crystal; space group; method; remark; result
HfTaNb; No. 156; HSE06; -; "average DOS within approximately ±0.2 eV of the Fermi level 0.900 states/eV per atom; mean Fermi speed 4.301 10⁵ m/s"
SnCl2F; No. 139; PBEsol+D3(BJ); doubtful: it includes the strain energy of another functional's geometry; ΔH_f -1.5 eV/atom